Computed values

Compound & Space group & Method & Result \\
\hline
Na2Mn2Fe(PO4)3 & C2 & r²SCAN+U & local magnetic moment on Fe -4.00 Bohr magnetons \\
NiPdAl2 & P4/mmm & r²SCAN & ρλ figure of merit along the worst transport axis 8.40 ×10⁻¹⁶ Ω m² \\
orthorhombic Zr$_2$Cr$_3$Fe & Amm2 & r²SCAN & plasma frequency 1.89 eV; root mean square (RMS) electron velocity on the Fermi surface 1.58 ×10⁵ m/s; interconnect figure of merit ρλ 23.8 ×10⁻¹⁶ Ω m²; lowest plasma frequency ω$_p$ 1.57 eV; ω$_p$,max 2.14 eV; resistivity scaling figure of merit ρλ for the best axis 19.9 ×10⁻¹⁶ Ω m² \\
monoclinic AgPdAs$_2$O$_7$ & C2 & r²SCAN & Curie–Weiss temperature -80 K \\